formula	symmetry	case	method	electron work function [eV]
Co1 Ga1 Hf1 (101̄0) surface	P6̄2m	terminated by half a plane of Ga over Co1 Ga1 Hf1	r2SCAN	4.3
Ni1 P1 (001) surface	Cmc2₁	terminated by half a plane of P over P	r2SCAN	5.3
Ag1 Pd3 Pt2 (100) surface	P4/mmm	terminated by half a plane of Pd over Pt₂Ag	r2SCAN	4.8
Bi1 Ca2 O6 Pt1 (111) surface	P2₁/c	terminated by O over 3 O, O and Ca	r2SCAN	5.3